Formula  Space group  Functional  Remark  Result
Fr2VCl5F  I4mm  r2SCAN+U+rVV10  -  average on-site plus induced spin moment μ_s per V 1 μB
Ba2NiCl6  P21/c  r2SCAN+U+rVV10  -  average on-site plus induced spin moment μ_s per Ni 2 μB
MoFeP  Pnma  r2SCAN meta-GGA  -  average on-site plus induced spin moment μ_s per Mo 0.80 μB
CaLaCrVO6  Pc  r2SCAN+U  -  average on-site plus induced spin moment μ_s per Cr 3 μB; average on-site plus induced spin moment μ_s per V 1 μB
Zn3MnO4  I-42m  r2SCAN+U  -  average on-site plus induced spin moment μ_s per Mn 5 μB
PrVGe3  P63/mmc  r2SCAN meta-GGA  -  average on-site plus induced spin moment μ_s per V 1.52 μB
Zn2CoTeO6  C2/c  r2SCAN+U  -  average on-site plus induced spin moment μ_s per Co 3 μB
AgNiAuO4  Imma  r2SCAN meta-GGA  -  average on-site plus induced spin moment μ_s per Ni 1.63 μB
Ac3AlVS7  P63  r2SCAN meta-GGA  -  average on-site plus induced spin moment μ_s per V 2.84 μB
Na2FeSe2  Ibam  r2SCAN meta-GGA  -  average on-site plus induced spin moment μ_s per Fe 4 μB
LiAgTcBr6  P-31c  r2SCAN+rVV10  -  average on-site plus induced spin moment μ_s per Tc 3 μB
Zr3Mn2Rh  P4/mmm  r2SCAN meta-GGA  -  average on-site plus induced spin moment μ_s per Mn 2.33 μB
NiPdV2O8  P-3m1  r2SCAN+U  -  average on-site plus induced spin moment μ_s per Ni 2 μB
natrochalcite-type RbCu2H3Se2O10  -  r2SCAN+U  -  average on-site plus induced spin moment μ_s per Cu 1 μB
NdVGe3  P63/mmc  r2SCAN meta-GGA  -  average on-site plus induced spin moment μ_s per V 1.49 μB
Bi2MnGeS6  R3  r2SCAN meta-GGA  -  average on-site plus induced spin moment μ_s per Mn 4.86 μB
YFe2Ga2B  P4/mmm  r2SCAN meta-GGA  With all its spins parallel, the crystal lies 59 meV per spin above this order in r2SCAN, which is far more than in the model. So its spins don't follow the model, and none of these values can be relied on  average on-site plus induced spin moment μ_s per Fe 1.98 μB
VSb2F8  C2/c  r2SCAN+U  -  average on-site plus induced spin moment μ_s per V 3 μB
IrPdPt6  P4/mmm  r2SCAN meta-GGA  -  average on-site plus induced spin moment μ_s per Ir 0.56 μB
Cs2IrTe3O12  C2/m  r2SCAN meta-GGA  -  average on-site plus induced spin moment μ_s per Ir 1 μB
Ba2NdMoO6  P-1  r2SCAN+U  -  average on-site plus induced spin moment μ_s per Mo 1 μB
Rb2NiAuO4  Cm  r2SCAN+U  -  average on-site plus induced spin moment μ_s per Ni 1 μB
InTi4Se8  F-43m  r2SCAN meta-GGA  -  average on-site plus induced spin moment μ_s per Ti 0.70 μB
EuCu  Pm-3m  r2SCAN+U  -  average on-site plus induced spin moment μ_s per Eu 7.54 μB